PBEsol predicts that Ni₂LaAs₂ [I4/mmm, tetragonal] (-1.5% (001) biaxial strain) has a density of states within about 0.2 eV of the Fermi level of 0.485 states/eV per atom, an energy relative to the unstrained cell of 3.573 meV/atom and a mean in-plane stress, positive in tension of -2.109 GPa.

PBEsol gives Ti₄Ag [I4/mmm, tetragonal] a density of states within about 0.2 eV of the Fermi level of 1.265 states/eV per atom, a shear modulus (Hill average) of 45.35 GPa, a Young's modulus (Hill average) of 120.7 GPa, an elastic constant C11 of 190.1 GPa, an elastic constant C12 of 55.63 GPa and an elastic constant C13 of 104.6 GPa.

r²SCAN+rVV10 gives Zn₂AuNiSr [Cmcm, orthorhombic] (remark: doubtful) a density of states within about 0.2 eV of the Fermi level of 0.519 states/eV per atom.

LDA predicts that AlZn₂BaGe [Imm2, orthorhombic] has a density of states within about 0.2 eV of the Fermi level of 0.294 states/eV per atom.

r²SCAN+SOC gives ZrPd2Au [I4/mmm] (at 10 GPa) a density of states within about 0.2 eV of the Fermi level of 0.305 states/eV per atom and a mean Fermi velocity of 6.132 10⁵ m/s.

r2SCAN gives BiCuPdO [P4/nmm, tetragonal] a density of states within about 0.2 eV of the Fermi level of 0.506 states/eV per atom.

PBEsol gives Sc2AlIn [Fm-3m] a density of states within about 0.2 eV of the Fermi level of 0.499 states/eV per atom, a mean Fermi velocity of 2.788 10⁵ m/s, a shear modulus (Hill average) of 29.33 GPa, a Young's modulus (Hill average) of 78.18 GPa, an elastic constant C11 of 84.33 GPa and an elastic constant C12 of 74.62 GPa.

PBEsol predicts that Cu2PtNi [Pmmm] (on the lattice of Ru2PtNi) (remark: doubtful: the average over energy may be far from the value at the Fermi level itself, and can even change the other way) has a density of states within about 0.2 eV of the Fermi level of 1.394 states/eV per atom.

LDA predicts that ZnAgGe [F-43m, cubic] has a density of states within about 0.2 eV of the Fermi level of 0.340 states/eV per atom and a mean Fermi velocity of 10.68 10⁵ m/s.

LDA+SOC gives AgIrSc₂ [P4/mmm, tetragonal] a density of states within about 0.2 eV of the Fermi level of 0.635 states/eV per atom and a mean Fermi velocity of 4.389 10⁵ m/s.

GFN1-xTB (tight binding) gives Ge₂SiC [P-4m2, tetragonal] (uniaxial strain ε = +0.75% along [110]) a density of states within about 0.2 eV of the Fermi level of 0.093 states/eV per atom, an energy relative to the unstrained cell of 0.286 meV/atom and a uniaxial stress, positive in tension of 0.704 GPa.

BEEF-vdW predicts that AgEuSF [P4/nmm, tetragonal] has a density of states within about 0.2 eV of the Fermi level of 3.006 states/eV per atom, a spin polarisation near the Fermi level of 98.59 % and a largest spin moment on one atom of 6.619 μB.

HSE12 predicts that Pd₂ScZn₂ [C2/m, monoclinic] has a density of states within about 0.2 eV of the Fermi level of 0.261 states/eV per atom.

HSE06 predicts that AgAl₂BaSi [I4mm, tetragonal] has a density of states within about 0.2 eV of the Fermi level of 0.263 states/eV per atom.

PBEsol predicts that Sc3MoSn2N2 [P3m1] has a density of states within about 0.2 eV of the Fermi level of 0.341 states/eV per atom, a shear modulus (Hill average) of 81.17 GPa, a Young's modulus (Hill average) of 202.1 GPa, an elastic constant C11 of 235.1 GPa, an elastic constant C12 of 80.59 GPa and an elastic constant C13 of 76.44 GPa.

PBEsol gives Ag2CuIn [Imm2] a density of states within about 0.2 eV of the Fermi level of 0.295 states/eV per atom, a mean Fermi velocity of 11.80 10⁵ m/s, a shear modulus (Hill average) of 23.45 GPa, a Young's modulus (Hill average) of 65.76 GPa, a Drude plasma energy (mean over directions) of 8.636 eV and a resistivity times mean free path, ρλ (mean over directions) of 8.420 10⁻¹⁶ Ω m².